Within ωB97M-V/SMD//B3LYP-D4 with no outer waters and a literature proton hydration energy, the aqueous half-reaction [TiOCl2(H2O)3] + e⁻ ⇌ [TiCl2(OH)2(H2O)2]⁻ (remark: this method missed its lab check; the method's mean absolute error on like measurements is 0.49 V; a structure keeps a stray imaginary mode) is found to have an E° vs SHE of -0.13 V.
Within r2SCAN-D4/SMD//B3LYP-D4 with 12 explicit outer waters, the aqueous half-reaction [VOF3(H2O)]⁻ + H2O + H⁺ + e⁻ ⇌ [VF3(OH)(H2O)2]⁻ (remark: the method's mean absolute error on like measurements is 0.30 V) is found to have an E° vs SHE of -0.10 V.
Within LC-ωPBE-D3(BJ)/SMD//B3LYP-D4 with no outer waters and a literature proton hydration energy, the aqueous half-reaction [Ce(SO4)(H2O)7]²⁺ + e⁻ ⇌ [Ce(SO4)(H2O)7]⁺ (ligand, in any protonation state: sulfate) (remark: the same calculation in ωB97M-V/SMD missed its lab check; the method's mean absolute error on like measurements is 0.44 V) is found to have an E° vs SHE of 2.65 V.
the aqueous redox couple [Ni(NH3)(H2O)5]³⁺/[Ni(NH3)(H2O)5]²⁺, written as [Ni(NH3)(H2O)5]³⁺ + e⁻ ⇌ [Ni(NH3)(H2O)5]²⁺ was studied in PBE0-D3(BJ)/SMD//B3LYP-D4 with 12 explicit outer waters (remark: the method's mean absolute error on like measurements is 0.19 V), where its E° vs SHE equals 2.56 V.
Within ωB97M-V/SMD//B3LYP-D4 with 12 explicit outer waters, the aqueous half-reaction [WOF3(OH)(H2O)] + H⁺ + e⁻ ⇌ [WOF3(H2O)2] (remark: the method's mean absolute error on like measurements is 0.19 V) is found to have an E° vs SHE of -0.22 V.
Within LC-ωPBE-D3(BJ)/SMD//B3LYP-D4 with no outer waters and a literature proton hydration energy, the aqueous half-reaction [As(C6H4O2)(OH)4]⁻ + 2 e⁻ ⇌ [AsO2(C6H4O2)]³⁻ + 2 H2O (ligand, in any protonation state: catecholate) (remark: the same calculation in ωB97M-V/SMD missed its lab check; the method's mean absolute error on like measurements is 0.44 V) is found to have an E° vs SHE of -1.02 V.
Within PBE0-D3(BJ)/SMD//B3LYP-D4 with 12 explicit outer waters, the aqueous reduction reaction [TeO2F(OH)3]²⁻ + 2 H⁺ + 2 e⁻ ⟶ [TeO2F(OH)]²⁻ + 2 H2O (remark: the method's mean absolute error on like measurements is 0.19 V) is found to have an E° vs SHE of 1.06 V.
the aqueous half-reaction [TiOCl3(OH)]²⁻ + H2O + H⁺ + e⁻ ⇌ [TiCl3(OH)2(H2O)]²⁻ was studied in ωB97M-V/C-PCM//B3LYP-D4 with no outer waters (remark: the same calculation in ωB97M-V/SMD missed its lab check), where its E° vs SHE equals -0.09 V.